{"formula": "Zr2Ni12P7", "sg": "P-6", "xc": "r²SCAN", "formation energy [eV per atom]": -0.78}
{"formula": "TlBi2F7", "sg": "P2_1/c", "xc": "r2SCAN+rVV10", "formation energy [eV per atom]": -2.48}
{"formula": "Sc4SiN3", "sg": "P6_3/mmc", "xc": "HSE06", "formation energy [eV per atom]": -1.70}
{"formula": "CaPtSi", "sg": "Pnma", "xc": "r²SCAN", "formation energy [eV per atom]": -1.01}
{"formula": "MoRu4Ga3", "sg": "Im-3m", "xc": "r²SCAN", "formation energy [eV per atom]": -0.29}
{"formula": "Ra5Bi2O2", "sg": "P4/mmm", "xc": "r2SCAN+rVV10", "formation energy [eV per atom]": -1.76}
{"formula": "Pt3Ge", "sg": "I4/mcm", "xc": "r²SCAN", "formation energy [eV per atom]": -0.31}
{"formula": "Ag2MgSnS4", "sg": "P-4", "xc": "r²SCAN", "formation energy [eV per atom]": -0.55}
{"formula": "TbCrSe3", "sg": "Pnma", "xc": "r2SCAN+rVV10", "formation energy [eV per atom]": -1.50}
{"formula": "MgC2", "sg": "P4_2/mnm", "lab value": "formation enthalpy = 21 kcal/mol (298 K)", "xc": "r²SCAN", "formation energy [eV per atom]": 0.31}
{"formula": "Zr4BN3", "sg": "P6_3/mmc", "xc": "r²SCAN", "formation energy [eV per atom]": -1.48}
{"formula": "CuGaSnSe4", "sg": "I-4", "xc": "r²SCAN", "formation energy [eV per atom]": -0.51}
{"formula": "Ti4Ni2As3", "sg": "Amm2", "xc": "r²SCAN", "formation energy [eV per atom]": -0.86}
{"formula": "NiCuAl", "sg": "Cmcm", "xc": "r²SCAN", "formation energy [eV per atom]": -0.41}
{"formula": "CuTe2", "sg": "C2/m", "xc": "r2SCAN+rVV10", "formation energy [eV per atom]": -0.02}
{"formula": "Rb2VO3", "sg": "Cmce", "xc": "HSE06", "formation energy [eV per atom]": -2.20}
{"formula": "YSc2S3", "sg": "P-3m1", "xc": "r²SCAN", "formation energy [eV per atom]": -2.15}
{"formula": "ScV2O6", "sg": "Cm", "xc": "r2SCAN+U", "formation energy [eV per atom]": -2.81}
{"formula": "Rh2NiSn", "sg": "Fm-3m", "xc": "r²SCAN", "formation energy [eV per atom]": -0.27}
{"formula": "Sc2S3", "sg": "Fddd", "lab value": "formation enthalpy = -1171.5 kJ/mol, or -2.4284 eV/atom (298 K)", "xc": "r²SCAN", "formation energy [eV per atom]": -2.20}
{"formula": "Hf6Co8Be15", "sg": "Fm-3m", "xc": "r²SCAN", "formation energy [eV per atom]": -0.28}
{"formula": "Pt2V8O15", "sg": "C2/c", "xc": "r²SCAN", "formation energy [eV per atom]": -2.18}
{"formula": "BaZnGe", "sg": "P6_3/mmc", "case": "nonmagnetic calculation", "xc": "r²SCAN", "formation energy [eV per atom]": -0.60}
{"formula": "half-Heusler YPtBi", "xc": "r²SCAN", "formation energy [eV per atom]": -1.17}